Simulation summary

monoclinic RhGeTe4 (space group #12) was studied in r²SCAN+rVV10, where its elongation of the equilibrium shape equals 1.07, its flatness of the equilibrium shape equals 2.17, its share of the equilibrium shape on its main form of face equals 36 %, its mean surface energy of the equilibrium shape equals 0.42 J/m², its formation energy of a 5 nm particle equals -0.144 eV per atom and its sphericity of the equilibrium shape equals 0.82.
Within r2SCAN, Al35GeAs36 (space group P-3m1) is found to have a net moment of 0.00 μB/atom.
Within r2SCAN, WMn2Ni9 (space group P4/mmm) is found to have a root-mean-square Fermi velocity of 2.16 10⁵ m/s, a plasma frequency along a of 2.99 eV, a plasma frequency along b of 2.99 eV and a plasma frequency along c of 0.91 eV.
Within HSE06, monoclinic GeTa2O6 (space group #15) is found to have a net moment of 0.00 μB/atom.
The (010) face of orthorhombic ZnLa4Te3 (space group #65) was studied in r²SCAN+rVV10, where its surface energy equals 0.68 J/m2.
orthorhombic Ti3GeO8 (space group #21) was studied in evGW0 from r²SCAN, where its least direct gap by evGW0 equals 4.63 eV.
A dilute Cu solute in Zr6Ga2C (space group P21/c) was studied in r2SCAN, where its heat of solution of Cu equals -0.11 eV, its heat of solution of Cu at saturation equals 0.27 eV, its change of volume by one atom of Cu equals -2.5 Å³ and its excess of the heat at saturation over that from the element equals 0.38 eV.
Within r²SCAN+rVV10, tetragonal Cu6CaGe2 (space group #139) is found to have an energy of formation of -0.18 eV/atom.
Within optB86b-vdW, orthorhombic BiAsSe3 (space group #62) is found to have a net moment of 0.00 μB/atom.
tetragonal Pt8Tc (space group #139) was studied in r2SCAN, where its shear modulus equals 79 GPa and its Young's modulus equals 217 GPa.
The (110) face of cubic BeCd3Te4 (space group #215) was studied in r²SCAN+rVV10, where its semilocal electron affinity equals 3.84 eV and its semilocal ionisation energy equals 5.54 eV.
trigonal Ba3P6O6N8 (space group #147) was studied in HSE06, where its calculated least direct gap equals 6.11 eV, its density equals 4.42 g/cm³ and its energy above competing phases equals -57 meV/atom.